Computed values

## low-density a-InGaZnO$_4$ (ρ = 4.75 g/cm³), O atom (bonded to 3 In and 1 Ga; 2.47 Å from the defect) at interstitial H (charge -1; as H on metal; nearest metals In at 1.9 Å, Zn at 1.9 Å, In at 2.3 Å, Ga at 3.1 Å and In at 3.3 Å)
HSE06 on r2SCAN geometries results
remark: such values missed their lab check; a learned potential made the glass; usually not the lowest form at this charge; includes a lasting rearrangement of the glass
quadrupole coupling C_Q of ¹⁷O: -3.05 MHz